Crystal  Space group  System  Method  Remark  Result
the second intermediate in the aqueous cleavage of the Ge-Si bond of GeH(OH)2-SiH3 (a cluster model of SiGe) by OH⁻  -  3 further explicit waters, etchant at 1 mol/L, associative path; at this point: with the bond broken and a new group on the center  ωB97M-V/SMD//B3LYP-D4  -  IAO atomic charge at the Ge centre 1.47 e; leaving Si atom charge (IAO) -0.28 e
tetragonal TiBaO$_3$  P4mm  tetragonal perovskite structure, in tension along [001], other stresses relaxed  r²SCAN  in r2SCAN the structure is unstable, or nearly so, even before it's strained  strain energy at 9.4% tensile strain 17.5 meV per atom; strain energy at 10% tensile strain 19.2 meV per atom; strain energy at 10.6% tensile strain 21.0 meV per atom; strain energy at 11.2% tensile strain 22.8 meV per atom; strain energy at 11.9% tensile strain 24.6 meV per atom